Computed values

| Compound | Space group | Theory | Result |
|---|---|---|---|
| Fe$_{4}$(PO$_{4}$)$_{3}$(OH)$_{3}$ | C2/c | HSE06 | largest absolute integrated magnetization in any Fe atomic sphere 4.01 Bohr magnetons; largest absolute integrated magnetization in any O atomic sphere 0.10 Bohr magnetons |
| Fr$_{2}$Cd$_{2}$Te$_{3}$ | C2/m | r2SCAN+rVV10 | E(VB) − E(VB−1) 0.44 eV |
| Y2NiIr3Si4 | P-4m2 | r2SCAN | number of 3p electrons per silicon atom in filled states 2.8; occupied Si 3p band center relative to the Fermi level -4.16 eV |
| Pd$_{9}$PtBi$_{2}$ | P4/mmm | r2SCAN | theoretical band-gap energy 0.00 eV |
| NaSrCeF$_{6}$ | P3 | r2SCAN+U | absolute value of eQV_zz/h at the strontium nucleus 6.95 MHz; Sr NQR frequency ν$_{NQR}$ (highest line) 1.16 MHz |
| YTi$_{4}$Co$_{5}$ | P4/mmm | r2SCAN | absorption cross section per unit volume of a small sphere in water from 400 to 700 nm 8.8 μm²/μm³; absorption cross section per unit volume of a small sphere in water from 700 to 1350 nm 5.6 μm²/μm³ |
| Ba$_{3}$Rh$_{2}$In$_{4}$ | C2/m | r2SCAN | bulk modulus 38 GPa |
| C$_{6}$H$_{4}$AgNO$_{2}$ | P2$_{1}$/c | r2SCAN+rVV10 | electron DOS effective mass 6.1 m0; 300 K effective density of conduction-band states N$_{C}$ 3.7e+20 cm⁻³; energy separation between the two lowest conduction bands 0.00 eV; effective hole mass 4.0 m0; m*$_{DOS}$,h 4.7 m0; effective density of states in the valence band at 300 K 2.5e+20 cm⁻³ |
| La4GeP2S | P2/m | HSE06 | theoretical band-gap energy 0.00 eV |
| LaScIrO$_{6}$ | P$\bar{3}$1c | r2SCAN | shear elastic modulus 49.2 GPa; elastic modulus (E) 132 GPa; Poisson's ratio 0.34; mass density 6.26 g/cm^3; bulk modulus (K) 133 GPa; elastic anisotropy (universal index) 0.65 |
| K$_{5}$SbO$_{5}$ | C2 | r2SCAN | closest Sb–O contact distance 1.92 angstrom; closest K–O contact distance 2.53 angstrom |
| Au$_{3}$P$_{11}$ | Cm | r2SCAN | energy above the convex hull 20 meV/atom; cohesive energy per atom 3.47 eV per atom; mass density 5.58 g/cm^3; formation energy with SOC -0.077 eV per atom |
| Tl2HgMnCl6 | C2/m | r2SCAN+U+rVV10 | Weiss temperature θ$_{W}$ -89 K |
| FeV$_{2}$O$_{6}$ | C2/m | r2SCAN+U | theoretical smallest direct band-gap energy E$_{g}$,dir 1.43 eV |
| FeIrAl$_{2}$ | P4/mmm | r2SCAN | lightness (L*) 74; color coordinate a* 3; b* (CIELAB color) 6; C* 7 |
| Ti$_{4}$SnC$_{2}$Te | P$\bar{6}$m2 | r2SCAN | mean Bader effective charge Q$_{B}$ of Ti 1.51 e; mean Bader effective charge Q$_{B}$ of Sn -0.87 e; mean Bader effective charge Q$_{B}$ of C -2.11 e; mean Bader effective charge Q$_{B}$ of Te -0.96 e |